Simulation summary

ZIS, Hg atom occupying an In lattice site (4-fold site) in a sheet, 1 of 8 replaced by r2SCAN meta-GGA -> unit cell dimension a 3.856 Å, z_max − z_min of the atomic positions 9.530 Å, average nearest-neighbor distance at the 4-coordinate dopant site 2.530 Å, per-atom area change ΔA/A_0 -1.507 %
SrMgPd2Hg [F222] by r2SCAN meta-GGA -> unit cell dimension a 6.030 Å, b lattice parameter 6.035 Å, cell parameter along the c axis 12.25 Å, density 7.827 g/cm3, mean nearest-neighbour distance 2.819 Å, average bond length from Sr to its 8 closest atoms 3.295 Å